Compound; System; Functional; Remark; ⁷¹Ga quadrupolar coupling constant C_Q [MHz]
am-InGaZnO4; "Ga atom (bonded to 5 O; 3.91 Å from the defect) at an O vacancy (charge 0; the missing O was bonded to 2 In, 1 Ga and 1 Zn; nearest metals In at 2.0 Å, In at 2.1 Å, Ga at 2.4 Å, Zn at 2.4 Å and In at 3.2 Å)"; HSE06 on r2SCAN geometries; "such values missed their lab check; a learned potential made the glass"; 10.8